crystal; space group; system; theory; remark; result
Bi2NaO6Y; R3, No. 146; -; AK13; -; "mean electronic relative permittivity 5.701; long-wavelength refractive index (mean over directions) 2.388"
Ba2AlTaO6; Pmmm; on the lattice of Pb2AlTaO6; HISS; -; computed band gap 3.07 eV
C2CrN4Nb4V; Cm, No. 8; -; PET-OMAD-S (machine-learned potential); -; lowest optical phonon at the zone centre (negative if imaginary) 169.7 cm⁻¹
GeNi7; Fm-3m, No. 225; -; HSE12; -; computed band gap 0.00 eV
CdCu2S2Se2Ti; Fmm2, No. 42; -; PET-OMat-S+D3(BJ) (machine-learned potential); -; formation energy -0.62 eV per atom
AsCdP3Sn2Zn; P1, No. 1; -; MACE-MPA-0 (machine-learned potential); -; "shear modulus (Hill average) 23.95 GPa; Young's modulus (Hill average) 63.86 GPa; Poisson's ratio (Hill average) 0.333; longitudinal speed of sound in a polycrystal 4.484 km/s; transverse speed of sound in a polycrystal 2.243 km/s; elastic Debye temperature 254.8 K"
AlMgRh2; Fm-3m, No. 225; -; PBEsol; -; "density of states within about 0.2 eV of the Fermi level 0.282 states/eV per atom; mean Fermi velocity 8.283 10⁵ m/s; shear modulus (Hill average) 97.13 GPa; Young's modulus (Hill average) 245.4 GPa; elastic constant C11 295.6 GPa; elastic constant C12 111.1 GPa"
BaGa2LuPd2; P-3m1, No. 164; -; r2SCAN; -; formation energy -0.80 eV per atom
B4TiY; Immm, No. 71; -; SevenNet-0 (machine-learned potential); -; formation energy -0.74 eV per atom
TaAu; P4/mmm; -; RPA@r2SCAN; -; formation energy -0.01 eV per atom
AuV; P4/nmm, No. 129; pressure: 16 GPa; HSE12s; -; computed band gap 0.00 eV
Sr2YBiO6; C2/m; -; PBEsol; -; bulk modulus 127 GPa
AgSe2Y; P-3m1, No. 164; -; HSE06; -; formation energy -1.42 eV per atom
Zn6S5Te; Cm; +1% uniaxial strain along [010]; HSE06; -; volume 21.4 Å³ per atom
ordered In0.5Ga0.5Sb; P2/m, No. 10; -; PBEsol; -; "density of states within about 0.2 eV of the Fermi level 0.525 states/eV per atom; mean Fermi velocity 8.699 10⁵ m/s"
Al2Au2S3Se; C2, No. 5; -; HSE06; -; computed smallest direct gap 3.182 eV
AsHNa2; I4mm, No. 107; -; PET-OMAD-S (machine-learned potential); -; "elastic constant C44 5.34 GPa; Poisson's ratio (Hill average) 0.289; longitudinal speed of sound in a polycrystal 3.704 km/s; transverse speed of sound in a polycrystal 2.016 km/s; elastic Debye temperature 240.7 K"
LiNi2Sb; Fm-3m, No. 225; -; r2SCAN; without LO-TO splitting; highest zone-center phonon frequency 393 cm⁻¹
AsBiNbTa; Pmm2, No. 25; -; r2SCAN; -; formation energy -0.10 eV per atom
Al3CHf6N2; C2/m, No. 12; -; HISS; doubtful; energy of mixing from Hf2AlN and Hf2AlC in the R-3m structure -26.13 meV/atom
CdCu2S2Se2Sn; C2, No. 5; +0.75% isotropic strain within the (001) plane; HSE06; -; "computed smallest direct gap 0.923 eV; energy relative to the unstrained cell 0.683 meV/atom; mean in-plane stress, positive in tension 0.625 GPa"
Ni2AuGa; P4/mmm; -; PBEsol; -; volume 12.8 Å³ per atom
CoNi7Ti4; P2/m, No. 10; -; PET-OMat-S (machine-learned potential); -; elastic Debye temperature 502.5 K
CuMo3Ti4; Pmmm, No. 47; -; MACE-MPA-0 (machine-learned potential); without LO-TO splitting; highest zone-center phonon frequency 228 cm⁻¹
AgCdGeNaSe4; I-4, No. 82; -; WC; -; mean electron effective mass 0.11 electron masses
TiWN2; Pmm2; -; LDA; -; formation energy -1.47 eV per atom
CdO5SiSn; C2/c, No. 15; pressure: 4 GPa; HSE06; -; volume 11.9 Å³ per atom
AlAuHg2S4; I-42m, No. 121; -; r2SCAN; without LO-TO splitting; highest zone-center phonon frequency 414 cm⁻¹
CaNi; P63/mmc; -; r2SCAN; -; volume 21.7 Å³ per atom
MoZr2; C2/m, No. 12; in the Ti2Mo lattice; PBEsol; -; resistivity at 300 K 22.5 μΩ cm
V5Al; Cmmm; at 15 GPa; r2SCAN; -; "longest distance from Al to its first shell of neighbours 2.979 Å; change in volume -7.073 %"
CaMgSe2; P4/mmm, No. 123; -0.5% isotropic strain within the (100) plane; PET-OMAD-S+D3(BJ) (machine-learned potential); -; "energy relative to the unstrained cell 0.437 meV/atom; mean in-plane stress, positive in tension -0.650 GPa"